Simulation summary

Task: estimate the HSE06 on r2SCAN geometries result for an O atom (bonded to 4 In; 3.38 Å from the defect) at interstitial H (charge -1; as a hydroxyl; nearest metals In at 2.6 Å, In at 2.7 Å, In at 2.7 Å, In at 2.8 Å and In at 2.9 Å) in non-crystalline In2O3 (remark: such values missed their lab check; a learned potential made the glass; it may ionize in a larger cell; metals trap two of the electrons, and in HSE06 such forms are almost never as stable as charge +1).
Answer: quadrupole coupling C_Q of ¹⁷O -1.64 MHz

Q: What does HSE06 give for the point defect Pb(Hf) in baddeleyite-type HfO2 (net spin 1 μB at charge -1 and 0 μB at charge -2) (remark: one charge is never the lowest (negative U); such barriers missed their lab check, and real ones can be far lower)?
A: The classical capture barrier from the configuration-coordinate curves (electron capture at charge -1) is 0.61 eV and the Marcus capture barrier (electron capture at charge -1) is 0.62 eV.

Q: What does LAK on r2SCAN geometries give for a Zn atom (bonded to 4 O at 2.00 to 2.06 Å) in amorphous InGaZnO4 (cooled at 3 K/ps) (defect-free, quenched sample 4) (remark: such values missed their lab check; a learned potential made the glass)?
A: The quadrupole coupling C_Q of ⁶⁷Zn is 9.7 MHz.

Task: estimate the r2SCAN ΔSCF result for the Sn(Ga)-V(Ga) complex in beta-Ga2O3 (charge -2, on the Ga site with 4 O at 1.84 to 1.87 Å, atom: O with 3 Ga at 1.89 to 1.94 Å, 2.0 Å from the defect) (remark: such values missed their lab check).
Answer: core-level O 1s binding-energy shift (relative to the same site in the perfect crystal) -1.90 eV, core-level O 1s binding-energy shift (relative to the mean over O's sites in the perfect crystal) -1.79 eV, initial-state part of the O 1s shift (relative to the same site in the perfect crystal) -1.97 eV and final-state (screening) part of the O 1s shift (relative to the same site in the perfect crystal) 0.07 eV

Task: estimate the r2SCAN on r2SCAN+rVV10 geometries result for the reaction Si-H + H2S → Si-SH + H2 of one molecule with one Si-H bond in hydrogenated amorphous silicon carbonitride (SiCN:H) with 39% H (modelled as Si36N22C28H54) (at one 1.5 Å bond picked for a low product, with the attacked Si bonded to 1 H, 1 N and 2 C, and the leaving H to 1 Si) (remark: barely checked against measurements; the glass is a bond-switching model; probably about 0.2 eV too low, to judge by coupled cluster on molecules).
Answer: transition-state energy (relative to the free gas and the empty glass) 2.04 eV and activation barrier (from the molecule's lowest state beside the bond) 2.22 eV

Q: What does r2SCAN+rVV10 + spin-orbit coupling give for F on Se's site beside a vacancy of Se in the same plane in free-standing monolayer 2H-WSe2 (remark: the same atoms are lower as another defect; such values missed their lab check)?
A: The transition level above valence band (+1/0) is 0.38 eV, the transition level below conduction band (+1/0) is 1.03 eV, the transition level relative to the vacuum level (+1/0) is -4.71 eV, the transition level above valence band (0/-1) is 1.24 eV, the transition level below conduction band (0/-1) is 0.17 eV and the transition level relative to the vacuum level (0/-1) is -3.84 eV.

Task: estimate the PBEsol result for TiN(001)/a-HfO2/TiN(001) stack with an interstitial O (3.2 Å inside the electrode from interface 1, 8.6×10¹³ per cm²) (remark: one site in one model).
Answer: Bader charge of the O atom -1.11 e

Q: What does HSE06 give for the point defect B(Si) in HfSiO4 in I4_1/amd (charge 0, spin 1/2, about Cs symmetry, nucleus: O with 1 B at 1.45 Å and 2 Hf at 2.14 to 2.22 Å, 2.5 Å from the atom with the most spin, mean of 2 alike)?
A: The isotropic ¹⁷O hyperfine coupling a is -3.96 MHz, the axial ¹⁷O hyperfine coupling b (A∥ = a + 2b) is -7.87 MHz, the quadrupole coupling eQVzz/h of ¹⁷O is -4.01 MHz, the field-gradient asymmetry η is 0.51, the net spin on the atom (in its Voronoi cell) is 0.043 electrons and the net s spin on the atom (in its PAW sphere) is 0.001 electrons.

Task: estimate the scalar-relativistic MP2 result for a neutral Zn atom interacting with a neutral Ge atom in vacuum (lowest electronic state found, relative to the separate atoms) (remark: not checked against measurements).
Answer: interaction energy (0.25 Å apart) 9828.6 eV, interaction energy (0.7 Å apart) 485.0 eV, interaction energy (0.8 Å apart) 291.7 eV, interaction energy (0.9 Å apart) 170.7 eV, interaction energy (1 Å apart) 101.3 eV and interaction energy (1.1 Å apart) 62.10 eV

Task: estimate the r2SCAN+rVV10//rev-vdW-DF2 result for SiHCl2* on Co/Si-terminated CoSi(100) precovered with 8.5 Cl*/nm² (1.17 nm² cell) (remark: the same calculation in rev-vdW-DF2 missed its lab check on clean surfaces; the surface itself rearranges; the energy of spin polarization is rev-vdW-DF2's; the layer rearranges into a higher form than its reference, and a lower one may exist; the slab's lower magnetic state isn't used).
Answer: formation energy (against HCl(g), SiH4(g) and H2(g)) -0.71 eV and change in adsorption energy from the clean surface (positive if weaker) 2.70 eV

Q: What does r2SCAN give for V_O–F complex near the a-HfO2/a-InGaZn4O7 interface (2.7 Å into the amorphous InGaZn4O7 from interface 1) (remark: one site in one model; includes a wider rearrangement of the stack; a lower structure may be missing; not checked against measurements)?
A: The binding energy (positive if bound) relative to a free F atom (Fermi level at the VBM of amorphous InGaZn4O7) is 3.26 eV, the binding energy (positive if bound) relative to a free F atom (Fermi level at mid-gap of amorphous InGaZn4O7) is 3.92 eV and the binding energy (positive if bound) relative to a free F atom (Fermi level at the CBM of amorphous InGaZn4O7) is 4.58 eV.

Q: What does PBEsol on r2SCAN geometries give for the point defect Ru(N) in V2N in P-31m (the lowest of the inequivalent sites) (remark: not checked against measurements)?
A: The solution energy (against bulk Ru and N2) is 6.99 eV.

Task: estimate the r2SCAN+rVV10 result for the reaction Cu(acac)2* + 2 H* (on O) → Cu vacancy holding 2 H + Cu(acac)2(g) at a top Cu atom (originally bonded to 3 O) on pristine CuO(111) surface (1.39 nm² cell) (remark: not checked against measurements; a state may be metastable; another spin state is close in energy; crowded by its periodic images; r2SCAN+rVV10 distorts this crystal's cell).
Answer: desorption energy of the etch product 2.75 eV

Q: What does r2SCAN give for Er substituting for C in 3C-carborundum in F4̄3m?
A: The distance from the Er atom to its nearest neighbour, C (charge 0) is 2.43 Å and the displacement of the Er atom from the lattice site (charge 0) is 0.92 Å.

Q: What does r2SCAN+rVV10//rev-vdW-DF2 give for V3Al in Pm-3n (remark: has imaginary modes; only collinear orders in a small cell were searched)?
A: The net magnetic moment per formula unit is 1.76 μB and the largest atomic moment is 0.56 μB.

Task: estimate the HSE06 + transition-state theory with r2SCAN prefactors result for H interstitial in amorphous In-Ga-Zn-O (In:Ga:Zn = 3:1:2) (mean over sites) (remark: a learned potential made the glass; not checked against measurements).
Answer: log10 of the lowest-barrier hop's rate per second (charge +1, the proton moves to another O, at 100 °C) 4.3, log10 of the lowest-barrier hop's rate per second (charge +1, the proton moves to another O, at 250 °C) 6.8 and log10 of the lowest-barrier hop's rate per second (charge +1, the proton moves to another O, at 400 °C) 8.2